Computed values

Co5Pd4Ni [P3m1, No. 156] / GGA-PBEsol / volume 12 Å³ per atom
MgTi2B6 [P6/mmm, No. 191] / r²SCAN / density 3.881 g/cm³ / mean distance to the nearest neighbour 1.956 Å / lattice constant a 5.276 Å / lattice constant c 3.282 Å / mean distance from the Ti site to its 12 nearest neighbours 2.400 Å
layered perovskite Sr2Nb2O7 [Cmc2_1, No. 36], (001) plane strained biaxially by -1.5% / GGA-PBEsol / mean electron mass 1.09 electron masses
RuPtCu2Al2 [Fmm2, No. 42] / PET-OMat-S (machine-learned potential) / volume 14 Å³ per atom
La3CuPbS7 [P63] / GGA-PBEsol / hole mass (harmonic mean over directions) 1.078 m_e / shear modulus (Hill average) 29.11 GPa / Young's modulus (Hill average) 75.10 GPa / elastic constant C11 107.5 GPa / elastic constant C12 37.57 GPa
HfVCo2B6 [C2/m, No. 12] / MACE-MPA-0 (machine-learned potential) / bulk modulus 291 GPa
SrNiCuAu [Pm], -0.5% biaxial strain in the (100) plane / GGA-PBEsol / volume 20 Å³ per atom
Cu6Pd2BiSb [P-6m2, No. 187] / DFT-LDA / volume 15 Å³ per atom
VFeCoNi [Pmmm, No. 47] / GGA-PBEsol (remark: doubtful) / lowest optical phonon at the zone centre (negative if imaginary) 194.8 cm⁻¹
MgZnSi [P63/mmc] / HSEsol (remark: without LO-TO splitting) / top optical phonon 358 cm⁻¹
Sn2CdBi2 [I4/mmm, No. 139] / PET-OMAD-S (machine-learned potential) / energy of formation 0.1 eV per atom
AgAuIn4 [Pmma, No. 51] / r²SCAN (remark: doubtful: the cells may differ in a second way, such as a distortion that only some of them made, so their differences needn't come from the stated change) / energy relative to the P-6m2 order -3.583 meV/atom
Ba2ZnAl [Imm2, No. 44] / r²SCAN (remark: doubtful: the k-mesh, or the interpolation on it, may be too coarse) / density of states within about 0.2 eV of the Fermi level 0.715 states/eV per atom / mean Fermi velocity 3.871 10⁵ m/s
Mg4Au3In [R-3m, No. 166] / BLYP / density of states within about 0.2 eV of the Fermi level 0.299 states/eV per atom
InAlS2 [R-3m] / r²SCAN / energy of formation -0.9 eV per atom
Pd3Co [P6_3/mmc, No. 194] / rMS-RPBEl / net moment 0.8 μB per atom [expt.: Pd3Co (phase not stated): saturation moment per atom 0.84 μB]
PbCd4Te5 [I4/mmm, No. 139] / EV93 (remark: doubtful) / density of states within about 0.2 eV of the Fermi level 0.336 states/eV per atom
WC [P6_3/mmc, No. 194] / PET-MAD-S 1.6 (machine-learned potential) / bulk modulus 363 GPa [expt.: WC (WC-type (Bh), P-6m2): bulk modulus 384 GPa (given as compressive modulus)]
PtLi8 [I4/mmm, No. 139], (001) plane strained biaxially by -1.2% / SCAN+rVV10 / density of states within about 0.2 eV of the Fermi level 0.384 states/eV per atom
TiVMo2N2 [Amm2] / DFT-LDA / calculated band gap 0.0 eV
As3Al2N3P2 [Cm, No. 8] / GGA-PBEsol / density of states within about 0.2 eV of the Fermi level 0.102 states/eV per atom
Mg2Pd2Ga [Immm] / WC (remark: doubtful: it includes the strain energy of another functional's geometry) / energy of formation -0.6 eV per atom
Mn16SnGe [C2/m, No. 12], uniaxial strain ε = +3.6% along [010] / PET-OMat-S (machine-learned potential) / volume 12 Å³ per atom
La2TiZnSb2O2 [P-4m2, No. 115] / PBEsol+U / density of states within about 0.2 eV of the Fermi level 0.564 states/eV per atom